Task: estimate the WC result for thortveitite-type Mn2P2O7 [C2/m] (remark: not the ground state; doubtful: it includes the strain energy of another functional's geometry).
Answer: formation energy from the elements -2.11 eV per atom

Q: What does r2SCAN+D4 give for Bi₂O₂Te [No. 139] (remark: doubtful: it includes the strain energy of another functional's geometry)?
A: The formation energy from the elements is -1.05 eV per atom.

Q: What does MACE-MPA-0 (machine-learned potential) give for TiHfSi₈C₁₀ [No. 8]?
A: The formation energy from the elements is -0.14 eV per atom.

Q: What does RPBE give for InAgTi₂ [No. 99] (remark: doubtful: it includes the strain energy of another functional's geometry)?
A: The formation energy from the elements is 0.08 eV per atom.

Q: What does SevenNet-0 (machine-learned potential) give for ordered Zr₀.₂Ti₀.₈N [No. 166]?
A: The formation energy from the elements is -1.74 eV per atom.

Task: estimate the DFT (PBE) result for CaCdC2O6 [R-3] (remark: doubtful: it includes the strain energy of another functional's geometry).
Answer: formation energy from the elements -1.83 eV per atom

Q: What does MACE-MPA-0 (machine-learned potential) give for Fe₂GeS₂Se [No. 7]?
A: The formation energy from the elements is -0.36 eV per atom.

Task: estimate the DFT (r2SCAN) result for Pb₂Be₂As₃P [No. 160].
Answer: formation energy from the elements 0.00 eV per atom

Q: What does DFT (PBE) give for hexagonal TaSi₂?
A: The formation energy from the elements is -0.47 eV per atom.
As measured, it has a formation enthalpy of -119.3 kJ/mol (hexagonal).

Task: estimate the DFT (PBE) result for AlGaIn₂Sb₄ [No. 8].
Answer: formation energy from the elements -0.12 eV per atom

Q: What does DFT (PBEsol) give for PbSn₂Cs₃Br₉ [No. 164]?
A: The formation energy from the elements is -1.38 eV per atom.

Q: What does DFT (PBE) give for an isolated sheet of SnSb₂Te₄ [No. 166] (thickness 1 layer) (remark: doubtful: it includes the strain energy of another functional's geometry)?
A: The formation energy from the elements is -0.16 eV per atom.

Task: estimate the PET-MAD-S 1.6 (machine-learned potential) result for NbTa₂Si₆ [No. 21].
Answer: formation energy from the elements -0.49 eV per atom

Task: estimate the DFT (LDA) result for SnGeO4 [Pmmm] (remark: doubtful: it includes the strain energy of another functional's geometry).
Answer: formation energy from the elements -1.94 eV per atom

Q: What does PET-MAD-S 1.6+D3(BJ) (machine-learned potential) give for an isolated sheet of ZrHfS₃Se [No. 6] (thickness 1 layer)?
A: The formation energy from the elements is -1.73 eV per atom.

Q: What does MACE-MPA-0 (machine-learned potential) give for ilmenite-type NbLiO₃ [No. 148]?
A: The formation energy from the elements is -2.63 eV per atom.
As measured, NbLiO3 (hexagonal, R3c) has a formation enthalpy of -1365.2 kJ/mol, or -2.8299 eV/atom (298 K).